First-principles data

K8H3O (R-3m)
functional: r2SCAN+rVV10
exfoliation energy without the dispersion term: 28.7 meV/Å²